Computed values

Formula & Symmetry & Functional & Remark & Result \\
\hline
Ga3NP2 & P3m1 & OFR2 & - & V/N 17.0 Å^3/atom \\
CsAgO2 & Pmmm & TPSS & doubtful & hole effective mass m_h* harmonically averaged over directions 1.998 m_e \\